First-principles data

PBEsol gives monoclinic Ag3Zn2F8 (C2/m, #12) a density of states N(E) averaged over approximately EF ± 0.4 eV of 0.429 states/eV per atom, a shear modulus (VRH average) of 8.38 GPa, a VRH-averaged elastic modulus E of 22.88 GPa, a Voigt-Reuss-Hill Poisson ratio ν_VRH of 0.365, a longitudinal sound velocity vl (polycrystalline) of 2.708 km s⁻¹ and a vt (polycrystal) of 1.248 km s⁻¹. PBEsol+DMFT predicts that tetragonal Co2CuAl3 (P4/mmm, #123) has a largest long-lived d-shell local moment in the paramagnetic state of 0.173 μB, a max. d-shell μ_inst of 1.317 μB and a QP mass enhancement of 1.355. LDA gives C substituting for N in Zr4N (Pm-3m) (1 in 8) a density of states N(E) averaged over approximately EF ± 0.4 eV of 0.895 states/eV per atom. mBEEF gives the tetragonal ScAgTe2(001) surface (P-421m, #113) (t_film = 4.6 Å) an E_vac − E_CBM of 4.16 eV. r²SCAN gives the orthorhombic Ca2MgPAs(110) surface (Cmc21, #36) (t_film = 12.2 Å) a computed electronic band gap of 1.23 eV. SCAN+rVV10 gives Ge at the As position (Ge_As) in cubic Ba2ScAsO6 (Fm-3m, #225) (1/4 substitution) (remark: doubtful: it includes the strain energy of another functional's geometry) a substitution energy E_sub of 0.42 eV. r2SCAN+rVV10 gives tetragonal CsMg4PAs2 (P4/mmm, #123) a computed maximum gap around the Fermi energy of 1.625 eV and a computed E_gap (HOMO-LUMO) of 1.625 eV. r²SCAN gives La substituting for Hf in HfSnO4 (Pmn21) (1 in 4) (remark: doubtful: the moment doesn't fit the electron count, so bands are partly filled on this k-mesh) a total spin magnetic moment of the cell of 0.599 μB and a largest on-site spin moment of 0.104 μB.